Crystal; Space group; System; Functional; Remark; Result
shorted capacitor of wurtzite Al0.67Sc0.33N (0001) on Mo(110) and under Al(111); -; 8 cation planes thick, ordered alloy with zigzag chains of the rarer cation, bcc Mo and fcc Al strained to fit the film, abrupt single-domain model; PBEsol with a finer k-mesh on r2SCAN+rVV10 geometries; "not checked against measurements; an electrode reconstructed"; energy difference between the two polarisation directions (upward minus downward) 0.11 J m⁻²
diffusion of the O interstitial or interstitialcy in bulk rock-salt TiN; -; -; PBEsol; not checked against measurements; migration barrier E_m 0.84 eV
α-cristobalite SiO2(101) with a single-silanol density of 4.9 nm⁻²; -; band of the torsion of OH bonded to Si (one mode per cell) at the reacting site before the step O-HfCl3* + MeOH → O-HfCl2(OMe)* + HCl (earlier: HfCl4 binds at O-H and loses Cl as HCl), 1.6 nm² cell; PBEsol; such values missed their lab check in r2SCAN+rVV10; vibrational frequency in the harmonic approximation 529 1/cm
monoclinic HfO2; P21/c; Ca on Hf's site next to W on Hf's site, charge -2, spin 1, about C1 symmetry, nucleus: Hf with 7 O at 1.97 to 2.30 Å, 3.39 Å from the atom with the most spin; PBEsol on HSE06 geometries; "hardly checked against measurements for such a metal; the isotropic part lacks core polarization"; "A_iso(¹⁷⁷Hf) 4.10 MHz; dipolar ¹⁷⁷Hf hyperfine coupling constant T (A∥ = a_iso + 2T) 0.59 MHz"
Ge(100)-(2×1):H with one H per dimer atom; -; etch step (*Ge)2(*GeH)Ge• + CF3I(g) → (*Ge)2(*GeH)GeI + CF3(g) (the dangling bond taking I from CF3I), 1.28 nm² cell; HSE06-D3(BJ)//r2SCAN+rVV10; not checked against measurements; "reactant adsorption energy (negative if bound) -0.51 eV; ΣE(isolated products) − ΣE(isolated reactants) -0.56 eV; relative energy of the adsorbed product state (separated reactants = 0) -0.67 eV; energy required to desorb the volatile reaction product 0.11 eV"
the aqueous reaction HF + H16Ge10 (SMILES [GeH2]1[GeH]2[GeH2][GeH]3[GeH2][GeH]1[GeH2][GeH]([GeH2]2)[GeH2]3) → H17FGe10 (SMILES [F][GeH2][GeH]1[GeH2][GeH]2[GeH2][GeH2][GeH2][GeH]([GeH2]1)[GeH2]2); -; undissociated molecules at 1 mol/L in pure water, no explicit solvent; PBE0-D3(BJ)/SMD//B3LYP-D4; "checked against only a few measurements; the continuum hydrates HF too weakly"; change in Gibbs energy on reaction at 25 °C 28.7 kJ/mol
Ir(111), with a quarter layer of O in fcc hollows (2×2); -; "surface O atom (bonded to Ir, and to Mo of the adsorbate; 0.9 Å above the adsorbate-free surface's top heavy atom) beside reacted MoOCl4 (split into Cl3MoO (on Ir and O) and Cl (on Ir)), coverage 0.98 per nm²"; r2SCAN+rVV10; other products may be lower; "internuclear distance of the oxygen-iridium bond 2.08 Å; distance from surface O to the bonded Mo atom of the adsorbate 1.76 Å"
wurtzite AlN; P63mc; Ga on Al's site next to O on N's site, charge -1, C1 but nearly Cs symmetry; PBEsol at r2SCAN's lattice; -; average distance between the defect O atom and 3 neighboring Al atoms 1.810 Å
3C-silicon carbide; -; point defect Cu_Si, neutral, 3 unpaired electrons; PBEsol (partly with r2SCAN force constants) + T-matrix; "not checked against measurements; leaves out scattering by the defect's spin or reorientation; from a small supercell, whose images affect the defect strongly"; lowest resonant phonon-scattering frequency, sharp or broad, from the scattering phase shifts 5.1 THz
adsorbate-free β-Ga2O3(010); -; "F atom (bonded to 2 Ga of the surface; one of 3 alike) of reacted NF3 (split into NO (with O from the slab, with no bond to the surface) and 3 × F (on Ga)), coverage 0.73 per nm²"; PBEsol ΔSCF on r2SCAN+rVV10 geometries; "not checked against measurements; the surface is metastable, as it has a lower form; other products may be lower"; F 1s binding energy minus that of F bonded to N in gaseous NF3 -3.73 eV
transition state for gas-phase ligand exchange between WH2(CH3)4 and SiH4 to give WH3(CH3)3 and SiH3CH3; -; singlet path; ωB97X-D3(BJ); -; "r(W–C) for the bond being broken 2.50 Å; Mayer bond order of the breaking W–C bond 0.33; r(Si–H) for the bond being broken 1.87 Å; Mayer bond order of the breaking Si–H bond 0.20; W-H distance (forming bond) 1.70 Å; Mayer bond order between the bond-forming W and H atoms 0.70"
clean Ag(111); -; ordered monolayer of the amine C12H27N (R-NH2 → RNH2*, R = dodecyl), 3.97 molecules per nm², 2 per cell; BEEF-vdW on rev-vdW-DF2 geometries; "this kind of calculation missed its lab check; such changes were mostly too negative"; work function shift relative to the uncoated surface -2.06 eV